compound & system & method & remark & result \\
\hline
(2×1) Si(100) with one chlorine atom chemisorbed on each atom of the surface dimers & etch step (*O)(*Si)(*SiCl)SiCl + Cl2(g) → (*O)(*Si)SiCl2 + *SiCl2 (Cl2 breaking the Si-Si dimer bond; O inserted in one of its back bonds), computational cell spanning 1.18 nm² in the surface plane & RPBE//r2SCAN+rVV10 & not checked against measurements & E_ads of the reactant (negative if bound) 0.11 eV \\
Ge(110):H & reaction BCl3(g) + H* → BCl2* + HCl(g) (exchange with a surface group; the two bonds swap partners) at a surface Ge atom, cell cross-section 1.36 nm² parallel to the surface & ωB97M-V//r2SCAN+rVV10 with a CCSD(T) cluster correction & not checked against measurements & reactant adsorption energy (negative if bound) -0.32 eV; energy of reaction between isolated reactants and isolated products 0.62 eV; energy of reaction from isolated reactants to adsorbed products, before any product desorbs 0.48 eV; desorption energy of the gaseous product 0.14 eV \\
β-Si₃N₄(0001) terminated with 6.0 NH₂ and 6.0 NH groups per nm² & reaction N-Hf(C5H5)(NMe2)2* + NH3 → N-Hf(C5H5)(NH2)(NMe2)* + HNMe2 (co-reactant's ligand exchange; following N-H* + HfCp(NMe2)3 → N-Hf(C5H5)(NMe2)2* + HNMe2; the grafted Hf is bonded to one NH of the surface), cell cross-section 1.50 nm² parallel to the surface & rev-vdW-DF2//r2SCAN+rVV10 & not checked against measurements & reactant adsorption energy (negative if bound) -0.30 eV; energy of reaction between isolated reactants and isolated products 0.09 eV; reaction energy from separated reactants to separated products, best site found -0.17 eV; energy of reaction from isolated reactants to adsorbed products, before any product desorbs 0.14 eV; desorption energy of the gaseous product -0.05 eV \\
alpha-cristobalite SiO₂ (101) surface, single silanol coverage 4.9 /nm² & reaction O-InMe2* + O3 → O-InMe(OOOMe)* (oxidant's insertion; following O-H* + InMe3 → O-InMe2* + CH4; the grafted In is bonded to one O and one OH of the surface), cell cross-section 1.63 nm² parallel to the surface & r2SCAN+rVV10 & not checked against measurements; the surface has already gained unpaired spins & reactant adsorption energy (negative if bound) -0.63 eV \\
otherwise H-terminated Si₀.₅Ge₀.₅(001)-(2×1), coherently strained to Si (−2.0% strain) & reaction SiH2Cl2(g) → SiH2Cl* + Cl* (dissociative adsorption) at the two atoms of one dimer (bare Ge and bare Ge), cell cross-section 2.36 nm² parallel to the surface & rev-vdW-DF2//r2SCAN+rVV10 & not checked against measurements; one random arrangement of the alloy & reactant adsorption energy (negative if bound) -0.42 eV; energy change on going from the separated reactants to the product -1.27 eV \\
otherwise H-covered (000-1) surface of 4H-SiC & reaction H2(g) + Cl* → H* + HCl(g) (exchange with a surface group; the two bonds swap partners) at a surface C atom, next to an H-covered C atom, in-plane cell area 0.98 nm² & HSE06-D3(BJ)//r2SCAN+rVV10 with a CCSD(T) cluster correction & not checked against measurements & reactant adsorption energy (negative if bound) -0.07 eV; energy of reaction between isolated reactants and isolated products -0.67 eV; energy of reaction from isolated reactants to adsorbed products, before any product desorbs -0.84 eV; desorption energy of the gaseous product 0.18 eV \\